Computed values

vdW-DF3-opt1 run on Zr4NbN4 [I4/m], (100) surface, 3.5 Å film finished: work function Φ = 3.2 eV